DFT results

When P-4m2 Si3Ge with 7.5×10²⁰ V atoms/cm³ occupying 2.08% of the Si positions (ordered alloy, periodic array of neutral dopants, site beside 2 Si and 2 Ge, at the undoped r2SCAN lattice, lowest competing form, site symmetry m) is calculated with DFT (r2SCAN) (remark: not checked against measurements), the total-energy difference relative to the preferred form with mm2 site symmetry is 0.03 eV, the average bond length around V is 2.445 angstrom, the shortest nearest-neighbour bond length at the vanadium atom is 2.440 angstrom, the d_max(V–NN) is 2.451 angstrom, the displacement of the V atom from its ideal lattice site is 0.02 angstrom and the total magnetic moment per dopant is 1.07 Bohr magnetons.